Simulation summary

According to GW (G0W0@r2SCAN), CaBi$_{2}$O$_{4}$ (C2/m) has a calculated min. direct gap of 3.54 eV, a Z(VBM) of 0.76, a QP weight at the CBM of 0.83, a calculated band gap including spin-orbit coupling of 3.21 eV and a calculated minimum vertical band gap in the presence of SOC of 3.47 eV.